DFT results

At the vdW-DF-C09 level, Cu2GeS3 in Cm (Cm order) (remark: doubtful: it includes the strain energy of another functional's geometry) shows a relative energy E_rel (reference: Cc ordering) of 72.76 meV/atom. At the vdW-DF-C09 level, MgCd₂Te₃ in #8 (atomic ordering with Imm2 symmetry) (remark: doubtful: it includes the strain energy of another functional's geometry) shows a relative energy E_rel (reference: Cc ordering) of -0.046 meV/atom. At the PBEsol level, CdGePAs in #1 shows a relative energy E_rel (reference: Cc ordering) of 2.911 meV/atom. At the HSE06 level, Zn₂SnAs₃ in #8 (atomic ordering with Cm symmetry) (remark: doubtful: it includes the strain energy of another functional's geometry) shows a relative energy E_rel (reference: Cc ordering) of 6.046 meV/atom. At the AM05 level, ordered Hg₀.₅Zn₀.₅Se₀.₅Te₀.₅ in #5 (ordered P1 structure with 50% unlike-atom pairs) (remark: doubtful: it includes the strain energy of another functional's geometry) shows a relative energy E_rel (reference: Cc ordering) of 12.06 meV/atom. According to r2SCAN, MgZn₂Te₃ in #8 has a relative energy E_rel (reference: Cc ordering) of 4.182 meV/atom. According to LDA, Cu₂SiTe₃ in #8 (atomic ordering with Imm2 symmetry) (remark: doubtful: it includes the strain energy of another functional's geometry) has a relative energy E_rel (reference: Cc ordering) of 0.683 meV/atom. According to TPSS, Ta₃WAs₄ in #2 (remark: doubtful: it includes the strain energy of another functional's geometry) has a relative energy E_rel (reference: Cc ordering) of 2.603 meV/atom.